NaBaPt2Pb4 (Amm2, no. 38) | r²SCAN | interband contribution to ε_2 at 0.5 eV 62 | interband contribution to ε_2 at 0.75 eV 41 | interband contribution to ε_2 at 1 eV 32 | interband contribution to ε_2 at 1.25 eV 19 | interband contribution to ε_2 at 1.5 eV 15 | interband contribution to ε_2 at 2 eV 17
C14H15N5O6 (Pc, no. 7) | HSE06 | calculated min. direct gap 2.56 eV | calculated electronic band gap E_g with SOC included 2.52 eV
Sc2ZrN3 (P-3m1, no. 164) | r²SCAN | bulk modulus B 229 GPa
MgPdZn2 (I4/mmm) | r²SCAN | Bader partial charge averaged over Mg sites 1.59 e | Bader partial charge averaged over Pd sites -1.22 e | Bader partial charge averaged over Zn sites -0.18 e
LaZnSi (Pmmm) | r²SCAN | calculated band-gap energy 0.00 eV
LaTiF6 (Immm, no. 71) | r2SCAN+U | Ti local moment 0.73 μ_B
TbPdAl (Pnma) | r²SCAN | spectral width of the indefinite-permittivity range 0.00 eV | interband ε_2 averaged over 800–2500 nm 37
CoRu (Pmma, no. 51) | r²SCAN (remark: metallic, and in good metals electrons carry most of the heat) | bulk/shear modulus ratio 1.90 | compressional wave velocity 6.22 km s⁻¹ | transverse sound velocity 3.46 km s⁻¹ | average acoustic velocity 3.85 km s⁻¹ | Debye characteristic temperature 499 K | minimum lattice thermal conductivity 1.4 W/(m K)
EuCrF5 (P21/c) | r2SCAN+U | intraband plasma frequency 0.70 eV | v_F,rms 0.56 ×10⁵ m/s | ρ_0λ product 103 ×10⁻¹⁶ Ω m² | minimum plasma energy ħω_p 0.25 eV | largest intraband plasma frequency 1.15 eV | resistivity scaling figure of merit ρλ for the best axis 51.1 ×10⁻¹⁶ Ω m²
Cr3Se2S2 (C2/m, no. 12) | r²SCAN | C11 141 GPa | C12 55.4 GPa | C13 35.6 GPa | C22 147 GPa | C23 43.1 GPa | C33 124 GPa
Sr3Ce2HfN6 (C2/m, no. 12) | HSE06 | calculated min. direct gap 1.88 eV | calculated electronic band gap E_g with SOC included 1.84 eV | calculated smallest same-k valence-to-conduction gap with SOC 1.84 eV
PrRhGe (Pnma, no. 62) | r²SCAN | 5d orbital population per Pr atom (occupied states) 2.2 | occupied Pr 5d band center relative to the Fermi level -2.40 eV | 4d orbital population per Rh atom (occupied states) 8.3 | occupied Rh 4d band center relative to the Fermi level -2.47 eV | 4s orbital population per Ge atom (occupied states) 1.4 | occupied Ge 4s band center relative to the Fermi level -8.91 eV